{"formula": "Hf(MeCp)2Me(OMe) adsorbed on amorphous SiO2 with 2.1 OSiMe3 and 2.1 OH per nm²", "case": "coverage 0.69 per nm², intact", "xc": "rev-vdW-DF2//r2SCAN+rVV10", "remark": "not checked against measurements; one small patch, and a learned potential made the glass; the surface is metastable, as it has a lower form", "adsorption energy, negative when adsorption is favourable [eV]": -0.93}
{"formula": "BuSH adsorbed on Si(100)-(2×1), with one Cl on each dimer atom", "case": "undissociated, 0.85 molecules/nm²", "xc": "r2SCAN+rVV10", "remark": "not checked against measurements", "adsorption energy, negative when adsorption is favourable [eV]": -0.36}